DFT results

Within B2GP-PLYP-D3(BJ)//ωB97X-D3(BJ), the gas-phase ion-pair formation e⁻ + ZnMe(SiH3) → ZnMe⁺ + SiH3⁻ + e⁻ (remark: not checked against measurements) is found to have a thermochemical threshold energy at 0 K of 8.91 eV.
Within ωB97X-D3(BJ), the activated complex in the gas-phase reaction between Al(CH3)3 and Si(NH2)(OSiH3)3 yielding Al(CH3)2(NH2) and Si(CH3)(OSiH3)3 (singlet path; second reactant: a molecular model of an amino group on oxide; surface modeled: silicon oxynitride) is found to have a Al-C distance (breaking bond) of 2.11 Å, a Al-C Mayer bond order (breaking bond) of 0.59, a Si-N distance (breaking bond) of 1.87 Å, a Si-N Mayer bond order (breaking bond) of 0.90, a Al-N distance (forming bond) of 1.93 Å and a Al-N Mayer bond order (forming bond) of 0.64.
The reaction HfCp(NMe2)3 → C11H22HfN3* + H* (by C-H scission; HfCp(NMe2)3 = (cyclopentadienyl)tris(dimethylamido)hafnium) at a full inhibitor layer of isopropanol (bound by iPrOH → C3H7O* + ½ H2; 3.8 per nm²), less one molecule per cell, on bare (0001) face of ruthenium (1.57 nm² cell) was studied in r2SCAN+rVV10 (remark: an unconfirmed saddle; the inhibitors move aside, over an unknown barrier), where its Bader charge of the reacting C atom at the transition state equals -0.28 e and its Bader charge of the reacting H atom at the transition state equals -0.03 e.
Within GGA-PBEsol, wurtzite Al0.75Sc0.25N with Zn on 8.33% of the cation sites and O on 8.33% of the anion sites (stress-free, one quasi-random Al32Sc12Zn4N44O4 cell, uniform polarization reversal through the layered hexagonal structure) (remark: not checked against measurements) is found to have a switching barrier of 103.0 meV per formula unit and an energy of the reversed state relative to the start, with the dopants left in place of 21.6 meV per formula unit.
N2H4 adsorbed on CH2CHCH2-precovered Rh(111) with 3.0 CH2CHCH2 per nm² (1.01 nm² cell) was studied in optB88-vdW//rev-vdW-DF2 (remark: the same calculation in rev-vdW-DF2 missed its lab check on clean surfaces), where its adsorption energy (negative if bound) equals -1.03 eV and its change in adsorption energy from the clean surface (positive if weaker) equals 0.49 eV.
A surface Si atom (bonded to 4 O; 4.1 Å below the surface's top heavy atom; one of 6 alike) of amorphous SiO2 with 2.1 OSiMe3 and 2.1 OH per nm² was studied in r2SCAN+rVV10 (remark: one small patch, and a learned potential made the glass; the surface is metastable, as it has a lower form), where its shortest bond length Si-O equals 1.60 Å and its longest bond length Si-O equals 1.65 Å.
a pair of neutral Zn and Pb atoms in vacuum (lowest electronic state found, head-on collision, by centre-of-mass energy) was studied in scalar-relativistic LDA (remark: not checked against measurements; lacks spin-orbit coupling, which matters here), where its distance of closest approach (at 1 eV) equals 2.002 Å, its distance of closest approach (at 3 eV) equals 1.869 Å, its distance of closest approach (at 10 eV) equals 1.653 Å, its distance of closest approach (at 30 eV) equals 1.419 Å and its distance of closest approach (at 100 eV) equals 1.155 Å.
SiI2N(C(CH3)(NCH3))(CH3)* → SiIN(C(CH3)(NCH3))(CH3)* + I* on the Si-terminated CoSi2(111) surface was studied in RPBE//rev-vdW-DF2 (remark: not checked against measurements), where its reaction energy (each species adsorbed separately) equals -0.55 eV.
Within LAK, a V_O defect in the TiN(001)–a-Al2O3–TiN(001) sandwich (6.8 Å from the electrode's outer plane at interface 2, in the amorphous Al2O3, at a site bonded to 3 Al, 8.6×10¹³ per cm²) (remark: one site in one model; unstable Bader basins) is found to have a number of Bader electrons that the electrode gains from the defect of 0.01.
Within r2SCAN ΔSCF, the metal atom (of those within 4 Å) whose 1s level changes most at an O vacancy (charge +2) in amorphous gallium zinc oxide with an atomic Ga:Zn ratio of 1:5 (remark: not checked against measurements; a learned potential made the glass; some sites include a lasting rearrangement of the glass) is found to have a scatter (1σ) of the core-level Zn 2p binding-energy shift (over 7 sites where that is Zn) of 0.49 eV.
Within HSE06-D3//r2SCAN+rVV10, N2H4 adsorbed on Si(100)-(2×1) with one NH2 and one H per dimer, all NH2 on the same side of the row (coverage 0.85 per nm², intact) (remark: not checked against measurements) is found to have an adsorption energy (negative if bound) of -0.51 eV.
Mo on Si's site in 3C-SiC (F-43m) (charge +2, no free-carrier scattering, 1e20 defects/cm³) was studied in HSE06 (partly with r2SCAN force constants) + T-matrix and Boltzmann transport (remark: the same calculation in r2SCAN missed its lab check on dopants that give free carriers; the defect's scattering is probably a little low; may not be converged in the phonon mesh; from a small supercell, whose images affect the defect strongly), where its lattice thermal conductivity at 200 K equals 282 W/(m K), its lattice thermal conductivity at 400 K equals 166 W/(m K) and its lattice thermal conductivity at 600 K equals 122 W/(m K).
the gas-phase reaction ZnCl(OEt) → ZnCl(OH) + C2H4 was studied in ωB97M-V//PBE0-D3(BJ) (remark: not checked against measurements), where its activation enthalpy at 298 K (one step) equals 250.3 kJ/mol, its Gibbs energy of activation at 298 K and 1 bar (one step) equals 251 kJ/mol, its Gibbs energy of activation at 500 K and 1 bar (one step) equals 251 kJ/mol and its Gibbs energy of activation at 700 K and 1 bar (one step) equals 251 kJ/mol.
Within DFT-LDA, Lu-doped wurtzite GaN with Lu on 25% of cation sites (stress-free, one quasi-random Ga36Lu12N48 cell, single domain) (remark: not checked against measurements) is found to have an elastic constant C11 of 283 GPa, an elastic constant C12 of 139 GPa, an elastic constant C13 of 123 GPa, an elastic constant C33 of 261 GPa and an elastic constant C44 of 75 GPa.
Within harmonic transition-state theory on r2SCAN+rVV10//rev-vdW-DF2, SiClI3(a) → SiI3(a) + Cl(a) on the Si-terminated (112) face of the tetragonal polymorph of WSi2 (remark: the same calculation in rev-vdW-DF2 missed its lab check on barriers) is found to have a log10 of the backward rate constant in s⁻¹ (300 °C, per site at unit coverages) of -4.8 and a log10 of the reaction probability per collision from the gas (300 °C) of -0.2.
Within transition-state theory on HSE06-D3(BJ)//r2SCAN+rVV10, the reaction Ge2H6(g) + Cl* → GeH3* + GeH3Cl(g) (exchange with a surface group; the two bonds swap partners) at a surface Ge atom next to Si on Cl/Si(001)-(2×1) (2.36 nm² cell) (remark: not checked against measurements; a lower path may exist) is found to have a log10 of the rate of crossing the barrier in s⁻¹ (from the gas at 1 Torr, per free site, 400 °C) of -12.5, a log10 of the rate of crossing the barrier in s⁻¹ (from the gas at 1 Torr, per free site, 600 °C) of -9.3, a log10 of the rate of crossing the barrier in s⁻¹ (from the gas at 1 Torr, per free site, 800 °C) of -7.2, a log10 of the rate of crossing the barrier in s⁻¹ (from the gas at 1 Torr, per free site, 1000 °C) of -5.8, a log10 of the rate constant of crossing the barrier in s⁻¹ (from the adsorbed state, 400 °C) of -4.1 and a log10 of the rate constant of crossing the barrier in s⁻¹ (from the adsorbed state, 600 °C) of -0.5.
An In atom (neighbours O at 2.09, 2.14, 2.21, 2.22, 2.23 and 2.33 Å; nearest metal Zn at 3.05 Å; 3.71 Å from the defect) at interstitial H (charge 0; as H on metal; nearest metals Zn at 1.7 Å, In at 2.2 Å, Zn at 2.3 Å, Zn at 2.7 Å and In at 3.2 Å) in amorphous indium zinc oxide with an atomic In:Zn ratio of 1:2 was studied in LAK on r2SCAN geometries (remark: a learned potential made the glass; the structure isn't a minimum in HSE06; the isotropic part lacks core polarization; this form is never the stable one in HSE06), where its isotropic ¹¹⁵In hyperfine coupling equals -42.7 MHz, its principal ¹¹⁵In hyperfine value (smallest in size) equals -42.1 MHz, its principal ¹¹⁵In hyperfine value (middle in size) equals -42.7 MHz and its principal ¹¹⁵In hyperfine value (largest in size) equals -43.3 MHz.
gaseous Ir(CH3C(O)CHC(CH2)O)(CO)2 was studied in ωB97M-V//ωB97X-D3(BJ), where its ground-state spin multiplicity equals 2.
S solute at the Ir Σ5(210)[001] STGB (fcc) (substituting for Ir, 6.05 solute atoms per nm²) was studied in PBEsol + Landauer transport (remark: the same calculation in r2SCAN missed its lab check on pure metals' clean boundaries; may not be converged), where its specific resistance added to the clean boundary's equals 0.418 fΩ m², its specific resistance equals 0.866 fΩ m², its mean electron reflection probability equals 64.2 % and its Landauer conductance per area equals 0.7406 ×10¹⁵ S/m².
Within B3LYP-D4/C-PCM, the third transition state in the aqueous cleavage of the Si-N bond of Si(NHSiH3)2F-NHSiH3 (a cluster model of silicon nitride) by water (helped by HF) (3 further explicit waters, etchant at 1 mol/L, associative path; at this point: Si-N breaks) is found to have a Si-N distance (bond to the leaving group) of 2.591 Å and a magnitude of the imaginary frequency of 113 cm-1.
An interstitial cobalt atom in m-hafnium dioxide (net spin 1 μB at charge -2 and 0 μB at charge -3) was studied in DD-r2SCAN (remark: one charge is never the lowest (negative U); may be a broken-symmetry spin state; such values missed their lab check), where its vertical photoionization energy (electron release from charge -3) equals 1.45 eV.
the reaction TiCpCl3(g) + Si2Cl6(g) + 7 H2(g) → TiSi2(s) + 5/2 C2H4(g) + 9 HCl(g) was studied in ωB97M-V with measured sublimation enthalpies and rev-vdW-DF2's formation energy of the solid (remark: this method missed its lab check), where its reaction enthalpy at 298 K equals 6.56 eV.
Within r²SCAN, an O atom (bonded to 3 Ga; 3.30 Å from the defect) at interstitial H (charge -1; as H on metal; nearest metals Ga at 1.5 Å, Ga at 2.9 Å, Ga at 2.9 Å, Ga at 3.0 Å and Ga at 3.0 Å) in Ga2O3 in the amorphous state (remark: such values missed their lab check; a learned potential made the glass; usually not the lowest form at this charge; includes a lasting rearrangement of the glass) is found to have a quadrupole coupling C_Q of ¹⁷O of 5.05 MHz and a field-gradient asymmetry η of 0.52.
the combined attack of HF and H3O⁺ on B(OH)2–OSi(OH)3 with B–O bond rupture in water (molecular model of borosilicate glass) (3 further explicit waters, etchant at 1 mol/L, its parts already together, associative path) was studied in LC-ωPBE-D3(BJ)/SMD//B3LYP-D4 (remark: this method missed its lab check), where its Gibbs energy of the reactant complex relative to the separated reactants (25 °C) equals 27.2 kJ/mol, its Gibbs energy of the first transition state relative to the separated reactants (B-F forms and H transfer, 25 °C) equals 49.6 kJ/mol, its Gibbs energy of the first intermediate relative to the separated reactants (adduct, 25 °C) equals 17.5 kJ/mol, its Gibbs energy of the second intermediate relative to the separated reactants (adduct, 25 °C) equals 6.3 kJ/mol, its Gibbs energy of the third transition state relative to the separated reactants (B-O breaks and 2 H transfers, 25 °C) equals 51.6 kJ/mol and its Gibbs energy of the product complex relative to the separated reactants (25 °C) equals 31.5 kJ/mol.